Computed values

Q: What does rVV10 give for Nb at the Ru position (NbRu) in RuSe2 (space group #12) (1 of 12 replaced)?
A: The density of states within about 0.4 eV of the Fermi level is 0.341 states/eV per atom.

Q: What does LDA give for As substituting for Se (next to 1 Nb and 2 Ti) in a sheet of Nb2TiSe6 (1 in 18)?
A: The density of states within about 0.4 eV of the Fermi level is 0.495 states/eV per atom.

Task: estimate the SOGGA result for ZrAgIn2 (space group #123).
Answer: density of states within about 0.4 eV of the Fermi level 0.405 states/eV per atom

Task: estimate the r²SCAN result for Pt substituting for Ru (next to 5 Ni, 3 Ru and 6 Si) in RuNiSi (space group P3m1) (25% Pt).
Answer: density of states within about 0.4 eV of the Fermi level 0.530 states/eV per atom

Q: What does HSE06 give for a neutral vacancy on the Eu sublattice (VEu) in EuMn2As2 (space group #164) (30 atoms per supercell)?
A: The density of states within about 0.4 eV of the Fermi level is 0.445 states/eV per atom, the spin polarisation near the Fermi level is -17.91 %, the net spin moment of the cell is 5.886 μB and the largest spin moment on one atom is 6.891 μB.

Task: estimate the r²SCAN result for a neutral vacancy on the Sb sublattice (VSb) in Sc6Sb2As3Te (space group #12) (36 atoms per supercell).
Answer: density of states within about 0.4 eV of the Fermi level 0.367 states/eV per atom

Q: What does HLE17 give for NbAuAl (space group #187)?
A: The density of states within about 0.4 eV of the Fermi level is 0.745 states/eV per atom.

Q: What does HSE12s give for L12 TiPt3 (space group Pm-3m)?
A: The density of states within about 0.4 eV of the Fermi level is 0.352 states/eV per atom.

Task: estimate the HSE06 result for neutral Ar in an interstitial position (Ar_i) in Sr3Ag8Sn (space group #8) (36 atoms per supercell).
Answer: density of states within about 0.4 eV of the Fermi level 0.320 states/eV per atom

Q: What does HSE06 give for S at the Se position (SSe) in Cu2HgSnSeTe3 (space group #8) (1 of 4 replaced)?
A: The density of states within about 0.4 eV of the Fermi level is 0.037 states/eV per atom.

Q: What does PBEsol give for V substituting for Co in Co2FeAl (space group Fm-3m) (1 in 16) (remark: doubtful)?
A: The density of states within about 0.4 eV of the Fermi level is 0.474 states/eV per atom, the spin polarisation near the Fermi level is -2.17 %, the net spin moment of the cell is 35.73 μB and the largest spin moment on one atom is 2.744 μB.

Task: estimate the r2SCAN-L result for Ag4Sn2Se5 (space group #12).
Answer: density of states within about 0.4 eV of the Fermi level 0.481 states/eV per atom

Task: estimate the OFR2 result for a neutral Se self-interstitial (Se_i) in NbMo3Se6Te2 (space group #156) (36 atoms per supercell).
Answer: density of states within about 0.4 eV of the Fermi level 0.270 states/eV per atom

Task: estimate the r²SCAN result for Ru5Al6 (space group #12).
Answer: density of states within about 0.4 eV of the Fermi level 0.681 states/eV per atom

Task: estimate the r²SCAN result for Ba8Bi5Te (space group #82).
Answer: density of states within about 0.4 eV of the Fermi level 0.708 states/eV per atom

Task: estimate the LDA result for RhAu2Zn5 (space group #69).
Answer: density of states within about 0.4 eV of the Fermi level 0.279 states/eV per atom

Task: estimate the PBEsol result for P substituting for Se (next to 6 La) in La4YSe5 (space group I4/mmm) (1 in 25).
Answer: density of states within about 0.4 eV of the Fermi level 0.561 states/eV per atom

Q: What does r2SCAN+D3(BJ) give for a neutral S self-interstitial (S_i) in Pt4S2Se3Te3 (space group #1) (24 atoms per supercell)?
A: The density of states within about 0.4 eV of the Fermi level is 0.263 states/eV per atom.

Q: What does r²SCAN give for Pb at the Ta position (PbTa) in TaMo6 (space group #148) (1 of 5 replaced)?
A: The density of states within about 0.4 eV of the Fermi level is 0.558 states/eV per atom.

Q: What does LDA give for Pb at the Sn position (PbSn) in CuSn2 (space group #225) (1 of 16 replaced) (remark: doubtful)?
A: The density of states within about 0.4 eV of the Fermi level is 0.473 states/eV per atom.

Task: estimate the r²SCAN result for Mn substituting for Ni in RuNi2Ga3 (space group P4/mmm) (1 in 8).
Answer: density of states within about 0.4 eV of the Fermi level 0.390 states/eV per atom, spin polarisation near the Fermi level -1.67 %, net spin moment of the cell 3.21 μB and largest spin moment on one atom 3.382 μB

Q: What does MS-PBEl give for Al at the Pt position (AlPt) (site 2 of 4) in Pt9Zn2Sn (space group #123) (1 of 18 replaced)?
A: The density of states within about 0.4 eV of the Fermi level is 0.535 states/eV per atom.

Q: What does TM give for a neutral Ti vacancy (site 2 of 2) in Ti2WNb2C5 (space group R3m) (40-atom cell)?
A: The density of states within about 0.4 eV of the Fermi level is 0.308 states/eV per atom.

Task: estimate the r²SCAN result for Hf at the Nb position (HfNb) (site 2 of 2) in PtTiNb2S8 (space group #156) (1 of 8 replaced).
Answer: density of states within about 0.4 eV of the Fermi level 0.336 states/eV per atom